Relaxed structures from a DFT study of Ni on Si's site at the Si core of the Frank partial of vacancy type in SiC (P63mc)

They can include metastable forms and reference structures, such as a clean host or a free molecule. Learned potentials proposed many of the starting structures, and made any amorphous part.

The defect in the dipole's cell (C360NiSi359, charge +2, net moment 2 μB), relaxed in r2SCAN:
720
Lattice="15.9459 -19.0004 0.0069 16.0182 19.0004 0.1043 0 0 12.3107" pbc="T T T"
C 15.934 -9.075 0.032
Si 19.469 -8.437 0.05
C 21.251 -8.994 0.053
Si 24.794 -8.034 0.064
C 19.475 -6.55 0.074
C 14.192 -6.49 0.052
Si 15.977 -5.933 0.07
Si 21.226 -5.872 0.076
C 16.024 -4.061 0.107
C 21.241 -4.008 0.097
C 10.707 -3.709 0.072
Si 17.787 -3.442 0.112
Si 12.547 -3.34 0.107
C 8.993 2.875 0.118
Si 21.253 3.979 0.147
C 10.691 5.614 0.116
Si 7.118 5.753 0.065
C 21.28 5.839 0.108
C 16.011 5.934 0.124
Si 12.461 6.386 0.119
Si 17.772 6.573 0.116
C 7.128 7.659 0.064
C 12.467 8.264 0.097
C 17.768 8.464 0.091
Si 10.66 8.692 0.087
Si 15.991 9.084 0.091
C 10.66 10.578 0.067
C 17.866 -1.568 0.153
C 12.688 -1.512 0.191
Si 10.985 -0.87 0.249
Si 16.127 -0.935 0.164
Si 21.332 -0.919 0.166
C 16.125 0.93 0.195
Si 19.529 1.549 0.221
Si 14.391 1.554 0.209
C 14.295 3.413 0.164
C 19.495 3.417 0.158
Si 10.74 3.76 0.154
Si 16.034 4.061 0.154
C 11.046 0.918 0.295
C 21.265 0.905 0.296
Si 9.238 1.049 0.398
Si 6.334 0.247 1.221
C 4.495 -0.356 1.349
C 25.412 0.462 1.34
C 7.997 -3.325 1.401
C 2.63 -2.9 1.442
Si 4.457 -2.31 1.417
Si 0.8 0.329 1.425
C 16.792 -16.749 1.468
C 18.622 -14.198 1.519
C 13.24 -14.035 1.5
Si 15.038 -13.484 1.513
Si 20.407 -13.514 1.547
C 15.043 -11.569 1.543
C 9.73 -11.108 1.518
Si 13.285 -10.826 1.536
C 7.944 -8.393 1.5
Si 11.512 -8.152 1.539
C 6.163 -5.679 1.475
Si 7.968 -5.235 1.46
C 30.91 -0.3 1.536
Si 27.28 0.531 1.47
C 6.352 2.289 1.475
Si 2.668 2.883 1.468
C 20.403 -11.587 1.574
Si 18.607 -10.996 1.562
C 18.596 -9.098 1.582
C 13.264 -8.933 1.556
C 23.923 -8.741 1.601
Si 16.826 -8.46 1.578
Si 22.116 -8.303 1.597
C 16.838 -6.57 1.606
C 22.115 -6.431 1.612
C 11.517 -6.268 1.558
Si 18.602 -5.943 1.616
Si 13.336 -5.836 1.593
Si 23.86 -5.704 1.602
C 18.636 -4.069 1.645
C 13.393 -3.984 1.641
C 23.835 -3.864 1.599
Si 20.382 -3.416 1.646
Si 9.812 -3.021 1.615
Si 25.421 -2.882 1.579
C 29.11 -2.918 1.564
Ni 24.08 -0.868 1.589
C 27.392 2.528 1.563
Si 29.212 3.035 1.575
Si 8.038 3.319 1.63
Si 23.883 3.782 1.577
C 8.031 5.224 1.617
C 23.936 5.629 1.59
Si 25.756 5.994 1.601
Si 9.779 6.107 1.646
Si 20.417 6.502 1.643
C 9.797 7.99 1.628
Si 7.982 8.38 1.605
C 15.121 8.43 1.634
C 20.418 8.385 1.621
Si 23.994 8.716 1.608
Si 13.328 8.953 1.631
Si 18.656 9.076 1.625
C 13.314 10.857 1.607
C 18.641 10.976 1.606
Si 11.506 11.316 1.602
Si 22.201 11.409 1.601
Si 16.858 11.636 1.603
C 11.487 13.246 1.589
C 16.841 13.559 1.582
Si 13.219 14.105 1.58
Si 18.639 14.173 1.575
Si 14.98 16.762 1.553
Si 15.178 -3.421 1.652
C 15.273 -1.555 1.701
C 20.47 -1.554 1.69
Si 13.55 -0.914 1.728
Si 18.714 -0.94 1.698
Si 16.957 1.564 1.734
C 11.681 3.326 1.705
C 22.104 3.331 1.689
C 16.897 3.44 1.697
Si 13.414 3.998 1.697
Si 18.643 4.056 1.692
C 13.372 5.848 1.663
C 18.642 5.93 1.658
Si 15.127 6.543 1.658
C 9.934 -1.181 1.819
C 13.568 0.928 1.758
C 18.695 0.924 1.754
Si 11.835 1.514 1.809
Si 22.154 1.483 1.857
C 8.764 -0.102 2.066
C 7.303 -0.571 2.579
Si 24.57 1.214 2.844
Si 7.178 -2.526 2.895
Si 3.565 0.311 2.92
C 14.056 -16.687 3.005
Si 15.885 -16.092 3.014
C 15.919 -14.17 3.047
Si 12.384 -13.302 3.045
Si 8.846 -7.857 3.039
C 8.832 -5.955 3.017
Si 5.311 -4.954 3.006
C 5.345 -3.005 2.966
C 1.726 -0.322 2.955
C 28.101 -0.257 3.044
C 3.591 2.24 2.999
Si 5.403 2.916 3.024
Si 17.716 -13.553 3.062
C 17.718 -11.636 3.094
C 12.382 -11.39 3.071
Si 15.942 -10.969 3.088
Si 21.264 -10.883 3.121
Si 10.636 -10.575 3.06
C 15.934 -9.075 3.11
C 21.25 -8.994 3.129
C 10.599 -8.683 3.071
Si 14.176 -8.369 3.102
Si 19.468 -8.438 3.127
Si 24.795 -8.035 3.139
C 14.192 -6.49 3.13
C 24.791 -6.159 3.136
Si 15.977 -5.933 3.148
Si 10.659 -5.578 3.097
Si 26.495 -5.239 3.12
C 10.707 -3.709 3.15
Si 22.963 -3.332 3.143
C 26.447 -3.241 3.098
Si 28.166 -2.299 3.093
C 23.088 -1.477 3.143
Si 29.989 0.365 3.076
C 24.7 3.055 3.084
Si 26.558 3.313 3.11
C 5.386 4.874 3.078
C 26.6 5.234 3.136
Si 7.118 5.753 3.143
Si 23.077 6.32 3.139
C 7.128 7.659 3.142
C 23.078 8.195 3.145
C 10.66 10.577 3.14
C 21.303 10.842 3.143
C 15.972 10.987 3.146
Si 14.174 11.563 3.141
Si 19.538 11.584 3.141
C 14.145 13.505 3.12
C 19.528 13.506 3.118
Si 15.93 14.192 3.116
C 15.906 16.122 3.094
Si 17.731 16.752 3.083
C 19.473 -6.552 3.151
Si 21.223 -5.875 3.155
C 16.024 -4.062 3.185
C 21.235 -4.014 3.176
Si 17.785 -3.442 3.191
Si 12.547 -3.34 3.184
C 17.863 -1.568 3.233
Si 16.126 -0.935 3.243
Si 21.322 -0.921 3.239
C 8.993 2.875 3.195
C 14.295 3.414 3.241
C 19.496 3.418 3.234
Si 10.74 3.76 3.232
Si 21.254 3.978 3.225
Si 16.035 4.061 3.232
C 10.691 5.614 3.194
C 21.28 5.838 3.182
C 16.011 5.934 3.201
Si 12.461 6.386 3.197
Si 17.772 6.573 3.193
C 12.467 8.264 3.174
C 17.768 8.464 3.168
Si 10.66 8.692 3.164
Si 21.322 8.95 3.155
Si 15.991 9.084 3.168
C 12.688 -1.512 3.268
Si 10.985 -0.87 3.327
C 16.125 0.93 3.273
Si 14.392 1.554 3.287
Si 19.542 1.551 3.299
C 11.046 0.918 3.373
C 21.289 0.908 3.376
Si 9.238 1.049 3.476
Si 6.334 0.247 4.299
C 4.494 -0.356 4.426
C 25.293 0.437 4.445
C 16.791 -16.75 4.547
Si 7.968 -5.235 4.537
C 7.997 -3.326 4.479
C 2.629 -2.901 4.52
Si 4.456 -2.31 4.494
Si 0.798 0.328 4.504
Si 2.667 2.883 4.547
C 18.621 -14.198 4.597
C 13.237 -14.039 4.578
Si 15.035 -13.487 4.59
Si 20.407 -13.514 4.624
C 15.042 -11.571 4.62
C 9.731 -11.106 4.596
Si 18.607 -10.996 4.64
Si 13.285 -10.825 4.614
C 13.264 -8.933 4.633
C 7.944 -8.393 4.578
Si 11.512 -8.152 4.617
C 11.517 -6.268 4.636
C 6.163 -5.679 4.553
C 29.104 -2.921 4.637
Si 24.22 -1.1 4.615
C 30.907 -0.302 4.617
Si 27.217 0.531 4.564
C 6.352 2.289 4.553
C 27.375 2.515 4.641
Si 14.976 16.76 4.629
C 20.403 -11.587 4.651
C 18.596 -9.098 4.66
C 23.923 -8.741 4.678
Si 16.826 -8.459 4.656
Si 22.114 -8.307 4.675
C 16.839 -6.57 4.684
C 22.112 -6.439 4.69
Si 18.603 -5.942 4.694
Si 13.336 -5.836 4.671
Si 23.857 -5.716 4.681
C 18.636 -4.068 4.724
C 13.393 -3.984 4.719
C 23.838 -3.896 4.677
Si 15.178 -3.421 4.731
Si 20.383 -3.413 4.724
Si 9.812 -3.021 4.692
Si 25.48 -2.972 4.676
Si 29.198 3.028 4.653
Si 8.038 3.319 4.708
Si 23.88 3.784 4.656
C 8.031 5.224 4.695
C 23.937 5.631 4.663
C 13.373 5.848 4.741
C 18.643 5.93 4.735
Si 25.756 5.996 4.68
Si 9.78 6.107 4.724
Si 15.127 6.543 4.736
Si 20.418 6.502 4.72
C 9.798 7.99 4.705
Si 7.982 8.38 4.683
C 15.121 8.43 4.712
C 20.419 8.385 4.698
Si 23.995 8.717 4.685
Si 13.328 8.953 4.708
Si 18.656 9.076 4.702
C 13.313 10.857 4.684
C 18.641 10.975 4.683
Si 11.505 11.317 4.673
Si 22.201 11.409 4.679
Si 16.858 11.636 4.681
C 11.483 13.25 4.652
C 16.84 13.559 4.659
Si 13.216 14.103 4.653
Si 18.638 14.172 4.653
C 15.272 -1.555 4.78
C 20.47 -1.551 4.772
Si 13.55 -0.914 4.806
Si 18.715 -0.939 4.777
C 13.568 0.928 4.836
C 18.699 0.925 4.828
Si 16.96 1.564 4.81
C 11.681 3.326 4.783
C 22.096 3.347 4.769
C 16.898 3.44 4.774
Si 13.415 3.998 4.775
Si 18.644 4.055 4.769
C 9.934 -1.181 4.897
Si 11.835 1.514 4.887
Si 22.176 1.504 4.96
C 8.764 -0.102 5.144
C 7.303 -0.571 5.657
Si 24.491 1.268 5.916
C 5.345 -3.005 6.043
Si 7.177 -2.526 5.973
C 1.725 -0.323 6.033
Si 3.564 0.31 5.997
C 14.048 -16.691 6.082
Si 15.88 -16.095 6.091
C 15.917 -14.172 6.124
Si 17.715 -13.554 6.14
Si 12.385 -13.299 6.122
C 12.384 -11.387 6.148
Si 10.637 -10.574 6.138
C 10.599 -8.682 6.149
Si 8.846 -7.857 6.117
C 8.832 -5.955 6.095
Si 5.311 -4.954 6.084
C 28.075 -0.268 6.121
C 3.591 2.24 6.077
Si 5.402 2.916 6.102
C 17.718 -11.637 6.171
Si 15.942 -10.97 6.165
Si 21.264 -10.884 6.199
C 15.933 -9.075 6.187
C 21.25 -8.996 6.208
Si 14.176 -8.369 6.179
Si 19.47 -8.437 6.205
Si 24.796 -8.037 6.219
C 14.192 -6.49 6.207
C 19.476 -6.548 6.229
C 24.796 -6.164 6.217
Si 15.977 -5.933 6.226
Si 21.229 -5.87 6.232
Si 10.659 -5.578 6.174
Si 26.514 -5.257 6.211
C 10.707 -3.709 6.228
Si 22.981 -3.321 6.214
C 26.487 -3.322 6.203
Si 28.162 -2.322 6.176
C 23.145 -1.424 6.189
Si 29.974 0.36 6.153
C 24.706 3.084 6.172
Si 26.552 3.323 6.19
C 5.386 4.874 6.156
C 26.605 5.242 6.213
Si 7.118 5.753 6.221
Si 23.078 6.321 6.216
C 7.128 7.658 6.219
C 23.078 8.196 6.222
C 17.768 8.464 6.246
Si 10.662 8.692 6.241
Si 21.322 8.95 6.233
Si 15.992 9.083 6.246
C 10.663 10.577 6.217
C 21.303 10.842 6.22
C 15.972 10.987 6.223
Si 14.173 11.561 6.219
Si 19.537 11.583 6.218
C 14.142 13.504 6.197
C 19.527 13.505 6.196
Si 15.928 14.191 6.194
C 15.903 16.121 6.171
Si 17.729 16.751 6.161
C 16.024 -4.061 6.263
C 21.246 -4.003 6.252
Si 17.787 -3.441 6.269
Si 12.547 -3.34 6.262
C 17.865 -1.567 6.311
C 12.688 -1.512 6.347
Si 16.127 -0.935 6.32
Si 21.345 -0.917 6.31
C 16.126 0.93 6.349
C 8.993 2.875 6.273
C 14.295 3.413 6.319
C 19.495 3.419 6.312
Si 10.74 3.76 6.309
Si 21.252 3.984 6.303
Si 16.035 4.061 6.309
C 10.691 5.614 6.271
C 21.279 5.844 6.261
C 16.012 5.933 6.279
Si 12.461 6.385 6.275
Si 17.773 6.572 6.271
C 12.468 8.263 6.252
Si 10.985 -0.87 6.405
Si 14.393 1.554 6.364
Si 19.54 1.55 6.378
C 11.046 0.918 6.45
C 21.278 0.91 6.458
Si 9.238 1.049 6.554
Si 6.335 0.247 7.376
C 4.495 -0.356 7.504
C 25.266 0.455 7.508
C 16.788 -16.751 7.624
C 6.163 -5.679 7.63
Si 7.968 -5.235 7.615
C 7.997 -3.326 7.557
C 2.629 -2.901 7.598
Si 4.456 -2.31 7.572
Si 0.795 0.327 7.58
Si 27.197 0.533 7.636
C 6.352 2.289 7.631
Si 2.666 2.882 7.624
C 18.621 -14.199 7.675
C 13.236 -14.039 7.655
Si 15.034 -13.487 7.668
Si 20.406 -13.515 7.702
C 15.042 -11.571 7.698
C 20.402 -11.587 7.729
C 9.732 -11.104 7.673
Si 18.607 -10.996 7.717
Si 13.286 -10.824 7.692
C 18.596 -9.097 7.737
C 13.264 -8.932 7.711
Si 16.827 -8.459 7.733
C 7.943 -8.393 7.656
Si 11.512 -8.152 7.694
C 11.517 -6.267 7.713
Si 13.337 -5.836 7.749
Si 25.49 -2.972 7.746
C 29.109 -2.926 7.72
Si 24.227 -1.1 7.697
C 30.902 -0.304 7.693
C 27.372 2.518 7.718
Si 29.194 3.027 7.73
Si 23.883 3.794 7.734
C 23.937 5.638 7.744
C 11.493 13.227 7.743
C 16.839 13.558 7.737
Si 13.217 14.097 7.735
Si 18.637 14.172 7.73
Si 14.975 16.758 7.708
C 23.923 -8.742 7.756
Si 22.115 -8.306 7.752
C 16.84 -6.569 7.761
C 22.114 -6.437 7.767
Si 18.604 -5.94 7.771
Si 23.859 -5.711 7.756
C 18.64 -4.066 7.8
C 13.394 -3.984 7.797
C 23.838 -3.888 7.753
Si 15.179 -3.42 7.808
Si 20.388 -3.41 7.8
Si 9.812 -3.021 7.77
C 20.485 -1.549 7.843
Si 8.038 3.319 7.785
C 22.097 3.351 7.846
Si 18.643 4.056 7.847
C 8.031 5.224 7.773
C 13.373 5.848 7.818
C 18.643 5.93 7.814
Si 25.758 5.999 7.757
Si 9.78 6.108 7.802
Si 15.128 6.542 7.814
Si 20.418 6.504 7.798
C 9.799 7.991 7.783
Si 7.982 8.379 7.761
C 15.123 8.428 7.789
C 20.419 8.386 7.776
Si 23.995 8.716 7.763
Si 13.331 8.95 7.786
Si 18.656 9.076 7.78
C 13.318 10.851 7.762
C 18.64 10.976 7.761
Si 11.51 11.308 7.756
Si 22.201 11.408 7.757
Si 16.857 11.635 7.758
C 15.274 -1.555 7.857
Si 13.55 -0.914 7.883
Si 18.725 -0.939 7.852
C 13.569 0.928 7.913
C 18.696 0.925 7.906
Si 16.959 1.564 7.888
C 11.681 3.326 7.861
C 16.897 3.44 7.852
Si 13.415 3.997 7.852
C 9.934 -1.181 7.974
Si 11.835 1.514 7.964
Si 22.167 1.508 8.037
C 8.764 -0.102 8.221
C 7.303 -0.571 8.734
Si 24.481 1.27 8.991
C 5.345 -3.005 9.121
Si 7.177 -2.526 9.05
C 1.726 -0.323 9.108
Si 3.565 0.31 9.074
C 14.048 -16.691 9.159
Si 15.88 -16.095 9.168
C 15.917 -14.172 9.202
Si 17.715 -13.554 9.217
Si 12.385 -13.299 9.199
C 17.718 -11.637 9.249
C 12.384 -11.387 9.226
Si 15.942 -10.97 9.242
Si 10.638 -10.574 9.216
C 10.599 -8.682 9.227
Si 8.846 -7.857 9.195
C 8.832 -5.955 9.172
Si 5.311 -4.954 9.161
C 28.068 -0.267 9.196
Si 29.973 0.36 9.227
C 3.591 2.24 9.154
Si 5.403 2.916 9.179
C 5.386 4.874 9.233
C 15.904 16.12 9.25
Si 17.73 16.751 9.238
Si 21.264 -10.883 9.277
C 15.934 -9.075 9.265
C 21.251 -8.996 9.285
Si 14.176 -8.369 9.257
Si 19.47 -8.436 9.282
Si 24.796 -8.036 9.296
C 14.192 -6.49 9.285
C 19.477 -6.548 9.306
C 24.796 -6.163 9.294
Si 15.978 -5.933 9.303
Si 21.229 -5.87 9.308
Si 10.659 -5.578 9.252
Si 26.515 -5.258 9.289
C 16.026 -4.061 9.34
C 21.247 -4.003 9.329
C 10.707 -3.709 9.305
Si 17.789 -3.441 9.345
Si 12.547 -3.34 9.34
Si 22.982 -3.321 9.293
C 26.489 -3.324 9.281
Si 28.162 -2.323 9.254
C 23.146 -1.423 9.271
C 24.705 3.084 9.253
Si 26.551 3.322 9.267
C 26.605 5.242 9.291
C 10.691 5.614 9.349
Si 7.118 5.753 9.298
C 21.279 5.843 9.341
Si 23.078 6.321 9.296
Si 17.773 6.573 9.349
C 7.128 7.659 9.297
C 23.078 8.196 9.302
C 12.468 8.263 9.33
C 17.768 8.464 9.324
Si 10.661 8.692 9.321
Si 21.322 8.95 9.311
Si 15.992 9.083 9.324
C 10.662 10.577 9.3
C 21.303 10.842 9.298
C 15.972 10.986 9.302
Si 14.174 11.561 9.297
Si 19.537 11.583 9.296
C 14.143 13.503 9.279
C 19.527 13.506 9.274
Si 15.928 14.191 9.273
C 17.87 -1.567 9.387
C 12.688 -1.512 9.424
Si 16.13 -0.935 9.398
Si 21.349 -0.917 9.387
C 16.125 0.93 9.427
Si 14.392 1.554 9.442
C 8.993 2.875 9.351
C 14.295 3.413 9.397
C 19.495 3.419 9.391
Si 10.74 3.76 9.387
Si 21.252 3.984 9.38
Si 16.035 4.061 9.387
C 16.011 5.933 9.357
Si 12.461 6.385 9.352
Si 10.985 -0.87 9.482
C 11.046 0.918 9.528
C 21.272 0.909 9.535
Si 19.535 1.55 9.455
Si 9.238 1.049 9.631
Si 6.335 0.247 10.454
C 7.997 -3.326 10.634
Si 4.456 -2.31 10.649
C 4.495 -0.356 10.581
C 25.271 0.445 10.584
C 16.791 -16.75 10.7
C 13.237 -14.039 10.733
Si 15.035 -13.487 10.745
C 7.943 -8.393 10.734
C 6.163 -5.679 10.708
Si 7.968 -5.235 10.692
C 2.63 -2.901 10.675
Si 0.8 0.328 10.655
Si 27.208 0.535 10.714
C 6.352 2.289 10.708
Si 2.668 2.883 10.701
C 18.621 -14.198 10.752
Si 20.407 -13.514 10.779
C 15.042 -11.571 10.776
C 20.403 -11.587 10.807
C 9.731 -11.105 10.751
Si 18.607 -10.996 10.794
Si 13.286 -10.825 10.769
C 18.596 -9.097 10.814
C 13.264 -8.933 10.788
C 23.923 -8.74 10.834
Si 16.827 -8.459 10.811
Si 22.114 -8.306 10.829
Si 11.512 -8.152 10.772
C 16.84 -6.569 10.838
C 22.113 -6.438 10.845
C 11.517 -6.268 10.791
Si 18.604 -5.941 10.848
Si 13.337 -5.836 10.826
Si 23.857 -5.714 10.833
C 23.84 -3.892 10.83
Si 9.812 -3.021 10.848
Si 25.486 -2.974 10.813
C 29.107 -2.923 10.801
Si 24.23 -1.1 10.781
C 30.911 -0.302 10.765
C 27.374 2.516 10.796
Si 29.198 3.028 10.807
Si 23.883 3.786 10.813
C 23.937 5.632 10.825
Si 25.757 5.997 10.834
Si 7.982 8.38 10.839
Si 23.995 8.717 10.842
C 13.314 10.857 10.841
C 18.641 10.976 10.839
Si 11.506 11.316 10.84
Si 22.201 11.409 10.834
Si 16.858 11.636 10.836
C 11.484 13.248 10.834
C 16.84 13.559 10.815
Si 13.218 14.102 10.815
Si 18.638 14.172 10.808
Si 14.977 16.76 10.786
C 18.639 -4.067 10.878
C 13.394 -3.984 10.874
Si 15.179 -3.42 10.885
Si 20.388 -3.414 10.876
C 15.274 -1.554 10.933
C 20.486 -1.553 10.919
Si 18.722 -0.939 10.932
Si 8.038 3.319 10.863
C 11.681 3.326 10.938
C 22.098 3.344 10.924
C 16.897 3.439 10.93
Si 13.415 3.998 10.93
Si 18.643 4.056 10.924
C 8.031 5.224 10.85
C 13.373 5.848 10.896
C 18.642 5.93 10.892
Si 9.78 6.107 10.879
Si 15.127 6.543 10.892
Si 20.417 6.503 10.877
C 9.798 7.991 10.862
C 15.121 8.43 10.867
C 20.418 8.385 10.855
Si 13.328 8.953 10.864
Si 18.656 9.076 10.858
Si 13.55 -0.914 10.96
C 13.569 0.928 10.991
C 18.692 0.925 10.984
Si 11.835 1.514 11.042
Si 16.956 1.564 10.966
C 9.934 -1.181 11.052
Si 22.161 1.502 11.109
C 8.764 -0.102 11.299
C 7.303 -0.571 11.812
Si 7.178 -2.526 12.128
Si 24.497 1.249 12.075
C 14.056 -16.687 12.236
Si 15.885 -16.092 12.245
C 8.832 -5.955 12.25
Si 5.311 -4.954 12.239
C 5.345 -3.004 12.199
C 1.726 -0.322 12.186
Si 3.565 0.311 12.152
C 3.592 2.24 12.231
C 15.919 -14.17 12.279
Si 17.716 -13.552 12.294
Si 12.385 -13.3 12.276
C 17.718 -11.636 12.326
C 12.383 -11.388 12.303
Si 15.942 -10.969 12.32
Si 10.637 -10.575 12.293
C 10.599 -8.683 12.304
Si 14.176 -8.369 12.335
Si 8.846 -7.857 12.272
Si 10.659 -5.578 12.33
Si 28.17 -2.302 12.334
C 23.123 -1.46 12.323
C 28.111 -0.262 12.262
Si 29.993 0.363 12.299
Si 5.403 2.916 12.257
C 24.708 3.069 12.339
Si 26.557 3.317 12.346
C 5.387 4.874 12.311
C 15.906 16.122 12.327
Si 17.731 16.752 12.316
Si 21.264 -10.883 12.355
C 24.792 -6.157 12.375
Si 26.499 -5.241 12.379
Si 22.974 -3.326 12.369
C 26.454 -3.25 12.38
C 26.604 5.238 12.368
Si 23.077 6.319 12.374
C 23.078 8.194 12.379
Si 21.322 8.95 12.389
C 21.303 10.842 12.376
C 15.972 10.987 12.379
Si 14.174 11.563 12.375
Si 19.538 11.584 12.374
C 14.145 13.505 12.356
C 19.528 13.506 12.351
Si 15.93 14.192 12.35
